{"formula": "BaNiAl4", "sg": "Pmma", "xc": "r²SCAN", "TD-DFT optical penetration depth δp at λ = 30.4 nm [nm]": 77.0, "TD-DFT optical penetration depth δp at λ = 58.4 nm [nm]": 21.2, "TD-DFT reflectivity R at λ = 30.4 nm [%]": 0.25, "TD-DFT reflectivity R at λ = 58.4 nm [%]": 2.6}
{"formula": "TiV3", "sg": "Cmmm, No. 65", "xc": "r²SCAN", "spin polarization P of the electric current (P < 0 for minority spin) [%]": 0.00, "ωp,min over all directions [eV]": 3.11, "maximum plasma frequency over all directions [eV]": 4.63, "resistivity–mean free path product [10⁻¹⁶ Ω m²]": 8.7, "ρλ along the best axis [10⁻¹⁶ Ω m²]": 6.9, "(ρλ)_max (worst axis) [10⁻¹⁶ Ω m²]": 15.4}
{"formula": "RbTe", "sg": "P63/mmc, No. 194", "xc": "vdW-DF-cx", "theoretical energy gap [eV]": 0.00}
{"formula": "pilsenite (Bi4Te3)", "case": "(10-14) surface", "xc": "r2SCAN+D4", "γ_surf [J/m^2]": 0.46}